DFT results

Sr2BiAlSe5 in Cmc21, at 600 K by r²SCAN+rVV10 → median heat-carrier MFP 7.0 nm, v$_{median}$ of heat-carrying phonons 1.6 km/s, median τ$_{ph}$ (heat carriers) 4.2 ps
pyrite-type Bi$_{2}$Pt by HSE06 with spin–orbit coupling → S$_{undoped}$(300 K) with DOS scattering -9 μV K⁻¹, S$_{undoped}$(600 K) with DOS scattering -19 μV K⁻¹, S$_{undoped}$(900 K) with DOS scattering -23 μV K⁻¹